Calculated properties

B19 MoRh; r²SCAN; interband ε2 (0.5 eV) 36; interband ε2 (0.75 eV) 33; interband ε2 (1 eV) 31; interband ε2 (1.25 eV) 34; interband ε2 (1.5 eV) 37; interband ε2 (2 eV) 37
P4O6 (space group P21/m, #11); r2SCAN+rVV10; distance to the next valence band 0.00 eV